Computed values

MoNbCo2Si4 (P-4m2)
functional: DFT (r2SCAN)
density: 6.796 g/cm^3
average nearest-neighbour interatomic distance: 2.477 Å
unit cell dimension a: 3.503 Å
unit-cell parameter c: 8.346 Å
mean distance between the molybdenum site and the 12 closest atoms: 2.613 Å

W2NbS2Se2Te2 (P3m1)
functional: r2SCAN+D3(BJ)
density: 7.904 g/cm^3
average nearest-neighbour interatomic distance: 2.586 Å
unit cell dimension a: 3.310 Å
unit-cell parameter c: 20.77 Å
mean distance between the niobium site and the 6 closest atoms: 2.787 Å

Co4Mn3 (R-3m, rhombohedral)
functional: DFT-PBEsol
density: 9.446 g/cm^3
average nearest-neighbour interatomic distance: 2.410 Å
unit cell dimension a: 2.420 Å
unit-cell parameter c: 41.65 Å
mean distance between the manganese site and the 12 closest atoms: 2.419 Å

LiRuO3 (R-3, rhombohedral)
functional: DFT (r2SCAN)
density: 4.925 g/cm^3
average nearest-neighbour interatomic distance: 1.963 Å
unit cell dimension a: 5.162 Å
unit-cell parameter c: 13.68 Å
mean distance between the lithium site and the 6 closest atoms: 2.201 Å

TiIrCoCu (F-43m, cubic)
functional: DFT (r2SCAN)
density: 11.42 g/cm^3
average nearest-neighbour interatomic distance: 2.578 Å
unit cell dimension a: 5.953 Å
mean distance between the copper site and the 8 closest atoms: 2.578 Å

ZrHfCu (P4/mmm, tetragonal)
functional: DFT (r2SCAN)
density: 9.773 g/cm^3
average nearest-neighbour interatomic distance: 2.842 Å
unit cell dimension a: 3.185 Å
unit-cell parameter c: 11.16 Å
shortest distance between copper and a neighbouring atom: 2.822 Å

LuSb2O4Cl (P4/mmm, tetragonal)
functional: DFT-PBEsol
density: 7.196 g/cm^3
average nearest-neighbour interatomic distance: 2.305 Å
unit cell dimension a: 3.735 Å
unit-cell parameter c: 8.570 Å
mean distance between the lutetium site and the 8 closest atoms: 2.311 Å

Sc2Si4O11 (P-1, triclinic)
functional: HSE06+D3
density: 2.542 g/cm^3
average nearest-neighbour interatomic distance: 1.662 Å
unit cell dimension a: 5.288 Å
unit-cell edge length b: 5.289 Å
unit-cell parameter c: 10.01 Å
mean distance between the scandium site and the 5 closest atoms: 2.005 Å

C16H11IS (P1, triclinic)
functional: HSE06+D3
density: 1.752 g/cm^3
average nearest-neighbour interatomic distance: 1.202 Å
unit cell dimension a: 4.121 Å
unit-cell edge length b: 7.434 Å
unit-cell parameter c: 11.51 Å
average first-shell bond length around the S site: 1.633 Å

MgLi3 (Pm-3m)
functional: DFT-PBEsol
density: 0.941 g/cm^3
average nearest-neighbour interatomic distance: 3.042 Å
unit cell dimension a: 4.302 Å
mean distance between the lithium site and the 12 closest atoms: 3.042 Å

SnZrS3Te (P3m1, trigonal)
functional: r2SCAN+rVV10
density: 4.742 g/cm^3
average nearest-neighbour interatomic distance: 2.643 Å
unit cell dimension a: 3.766 Å
unit-cell parameter c: 12.37 Å
mean distance between the zirconium site and the 6 closest atoms: 2.588 Å

Au2Bi2O2SSe (P4mm, tetragonal)
functional: HSE06+D3
density: 11.04 g/cm^3
average nearest-neighbour interatomic distance: 2.518 Å
unit cell dimension a: 3.918 Å
unit-cell parameter c: 9.353 Å
mean distance between the gold site and the 8 closest atoms: 2.756 Å